First-principles data

crystal  space group  theory  softest optical mode frequency at q = 0 (negative if unstable) [cm⁻¹]
tetragonal Au4Cu3  I4/mmm  PET-OMat-S (machine-learned potential)  44.92
tetragonal Sc3AuAl2  P4/mmm  DFT-PBEsol  78.45
orthorhombic CaRhBi  Pnma  DFT-PBEsol  46.21
orthorhombic Y2BiSbO8  Cmmm  DFT-PBEsol  72.49
orthorhombic Sr2IrO3  Immm  SevenNet-0 (machine-learned potential)  82.04
orthorhombic Sc6Ir5Pt  Cmmm  PET-OMAD-S (machine-learned potential)  81.13
Ti4C3Bi  R-3m  MACE-MPA-0 (machine-learned potential)  68.69
tetragonal Ca3CuN2O  P4/mmm  DFT-PBEsol  134.4
BaMoO4  P21/m  DFT-PBEsol  47.30
monoclinic Pd5Ag7  C2/m  SevenNet-0 (machine-learned potential)  44.57
orthorhombic HfIrAl2  Cmcm  DFT-PBEsol  80.00
LaPbSbO6  P312  SevenNet-l3i5 (machine-learned potential)  83.01